DFT results

Formula & Functional & Length of the breaking C-H bond in the transition state [angstrom] & Magnitude of the imaginary frequency at the transition state in the rigid-slab approximation [cm-1] & net charge on the adsorbate at the saddle point (Bader partitioning) [e] & ZPE correction to the forward barrier [eV] \\
\hline
CH$_{2}$CCHCHCHCCH* → CHCCHCHCHCCH* + H* on Rh(100) & rev-vdW-DF2 & 1.56 & 803 & -0.70 & -0.10 \\